DFT results

Q: What does PBE0-D3(BJ)//ωB97X-D3(BJ) give for electron-attachment-induced NH₃ loss from gas-phase AlH(NH₃) giving AlH⁻ (remark: not checked against measurements)?
A: The reaction threshold energy from thermochemistry at 0 K is 0.26 eV.

Q: What does CCSD(T)//ωB97X-D3(BJ) give for gas-phase negative ion formation via e⁻ + ZrF₂(NH₂) → ZrF(NH₂)⁻ + F (remark: not checked against measurements)?
A: The reaction threshold energy from thermochemistry at 0 K is 6.14 eV.

Q: What does PBE0-D3(BJ)//ωB97X-D3(BJ) give for the gas-phase dissociative electron attachment e⁻ + GaMe2F → GaMe2⁻ + F (remark: not checked against measurements)?
A: The reaction threshold energy from thermochemistry at 0 K is 4.78 eV.

Q: What does PBE0-D3(BJ)//ωB97X-D3(BJ) give for the gas-phase dissociative electron attachment e⁻ + nBuOH → nPr + CH2OH⁻ (parent molecule: 1-butanol) (remark: not checked against measurements)?
A: The reaction threshold energy from thermochemistry at 0 K is 3.88 eV.

Task: estimate the B2GP-PLYP-D3(BJ)//ωB97X-D3(BJ) result for the gas-phase ion-pair formation e⁻ + CuCp(NCMe) → Cu(NCMe)⁺ + Cp⁻ + e⁻ (NCMe: acetonitrile) (remark: not checked against measurements).
Answer: reaction threshold energy from thermochemistry at 0 K 7.23 eV

Task: estimate the CCSD(T)//ωB97X-D3(BJ) result for the gas-phase dissociative electron attachment e⁻ + NHiPr → NiPr + H⁻ (parent molecule: isopropylaminyl radical) (remark: not checked against measurements).
Answer: reaction threshold energy from thermochemistry at 0 K 2.91 eV

Q: What does B2GP-PLYP-D3(BJ)//ωB97X-D3(BJ) give for the gas-phase dissociative electron attachment e⁻ + dmp → CH2NMe2⁻ + C2H4 (parent molecule: 3-dimethylaminopropyl radical) (remark: not checked against measurements)?
A: The reaction threshold energy from thermochemistry at 0 K is 0.94 eV.

Task: estimate the ωB97M-V//ωB97X-D3(BJ) result for the gas-phase dissociative electron attachment e⁻ + MoO → Mo + O⁻ (remark: not checked against measurements).
Answer: reaction threshold energy from thermochemistry at 0 K 3.70 eV